First-principles data

DFT-PBEsol gives the ledge along [-12-10] characteristic of vicinal planes tilted towards (0001) from the (10-11) face of Co (cobalt) in P6<sub>3</sub>/mmc ((10-12) vicinal slab, no reconstruction, step height 1 layer, terrace width 5.5 Å, short first interlayer spacing on the terrace, second-lowest-energy step-edge termination (PBEsol), minimum coordination number 7 at Co, evaluated at the Co site of coordination number 10 within 2.92 Å) an outward displacement from the bulk site (normal to the vicinal surface) of 0.05 Å, a mean change in its bond lengths from the bulk of -0.2 %, a centre of its occupied d states (relative to the Fermi level) of -2.12 eV and an atomic magnetic moment of 1.67 μB.

DFT-r2SCAN predicts that the (100) surface of RuO2 in P42/mnm (rutile-type structure, 17.9 Å slab, relaxed in the 1×1 cell, cut between atomic planes 0.50 Å apart, with O outermost on both sides, for the O atom 2.32 Å below the outermost atom) has an outward displacement from the bulk site of 0.01 Å, a lateral displacement from the bulk site of 0.01 Å, a Bader charge of -0.89 e and a shortest O-Ru distance of 1.885 Å.

DFT-r2SCAN gives the (111) facet of InAs (indium(III) arsenide) in F-43m (In termination, outermost surface In site, 21.2 Å slab with As-terminated back face, cleaved at a 2.65 Å interplanar gap, geometry optimized with 1×1 periodicity) (remark: may depend on the slab's thickness) an outward displacement from the bulk site of 0.01 Å, a lateral displacement from the bulk site of 0.00 Å, a Bader charge of 0.60 e, a shortest In-As distance of 2.635 Å and an atomic magnetic moment of 0.19 μB.

DFT-r2SCAN gives the (110) facet of BeSe (beryllium selenide) in F-43m (slab thickness 18.3 Å, 1×1 surface unit cell, geometry optimized, interplanar distance at the cut 1.83 Å, mixed Be/Se termination on both faces, Be at depth 1.87 Å from the uppermost atom) an outward displacement from the bulk site of 0.07 Å, a lateral displacement from the bulk site of 0.01 Å, a Bader charge of 1.61 e and a shortest Be-Se distance of 2.238 Å.